First-principles data

At the B3LYP-D4/C-PCM level, the intermediate in the aqueous cleavage of the Si-O bond of Si(CH3)3-OSi(OH)3 (a cluster model of a silylated oxide or low-k film) by F⁻ (3 further explicit waters, etchant at 1 mol/L, associative path; at this point: adduct) shows a d(Si–O) for the bond to the leaving group of 1.958 Å, a Si–F bond distance (new bond) of 1.817 Å and an angle subtended at the central atom by the added group and the leaving group of 178 deg.
According to r²SCAN+rVV10, the etch step *AlF2 + HF(g) → *AlF2-F + H (on 1 O) (HF splitting its H-F bond; once the site has reacted with 2 HF) on clean α-Al₂O₃(0001) (surface area of 1.37 nm² per cell) has a ZPE correction to the reaction energy (separated reactants → product) of 0.09 eV.
At the r²SCAN with half a core hole level, an O atom (neighbours Zn at 1.96 Å (which has 4 O), In at 2.10 Å (6 O), In at 2.11 Å (6 O), Zn at 2.25 Å (5 O)) in amorphous InGaZnO4 (defect-free, quenched sample 8, 1 eV broadening, energy scale calibrated to ZnO's measured peak) (remark: such values missed their lab check; a learned potential made the glass) shows an oxygen K-edge XAS onset (0.25 Mb cross-section threshold) of 531.39 eV, a normalized first moment of the O K-edge XAS spectrum over 528–548 eV of 538.95 eV, a photon energy of the 1st of 4 absorption maxima at the oxygen K edge of 533.5 eV, an O K-edge NEXAFS peak energy (2nd peak out of 4) of 538.6 eV, an energy position of peak 3 of 4 in the O K-edge absorption spectrum of 541.7 eV and an O K-edge XAS peak position (4th of 4 peaks) of 545.8 eV.
According to DFT (r2SCAN), an O atom (bonded to 3 Zn; 3.76 Å from the defect) at an O vacancy holding two H (charge +2; as one H on metal and a hydroxyl; the missing O was bonded to 1 Ga and 3 Zn; nearest metals Ga at 1.9 Å, Zn at 1.9 Å, Zn at 2.1 Å, Zn at 2.8 Å and Zn at 3.3 Å) in amorphous Ga-Zn oxide (Ga:Zn = 1:2) (remark: not checked against measurements; a learned potential made the glass; without the cell's charged background, about 0.2 eV higher per unit of positive charge; with the core hole its sign may differ) has an O 1s binding energy shift without final-state effects, relative to the O average in the defect-free film of -0.64 eV and an initial-state contribution to the O 1s binding energy shift, referenced to the same atom with no defect present of 0.00 eV.